Computed values

- ZnS0.5625Se0.4375/Zn0.5Mg0.5S on GaAs(001): HSE06 + SOC electron barrier from ZnS<sub>0.5625</sub>Se<sub>0.4375</sub> into Zn<sub>0.5</sub>Mg<sub>0.5</sub>S 0.294 eV, hole barrier from ZnS<sub>0.5625</sub>Se<sub>0.4375</sub> into Zn<sub>0.5</sub>Mg<sub>0.5</sub>S 0.784 eV, calculated E<sub>g</sub>(ZnS<sub>0.5625</sub>Se<sub>0.4375</sub>) 2.62 eV, calculated E<sub>g</sub>(Zn<sub>0.5</sub>Mg<sub>0.5</sub>S) 3.70 eV
- Ge–SiGe (Ge content 28.125%) heterointerface, coherently strained to (001)-oriented Si<sub>0.90625</sub>Sn<sub>0.09375</sub>: HSE06 + SOC electron barrier from Ge into Si<sub>0.71875</sub>Ge<sub>0.28125</sub> -0.443 eV, hole barrier from Ge into Si<sub>0.71875</sub>Ge<sub>0.28125</sub> 0.666 eV, calculated E<sub>g</sub>(Ge) 0.677 eV, calculated E<sub>g</sub>(Si<sub>0.71875</sub>Ge<sub>0.28125</sub>) 0.900 eV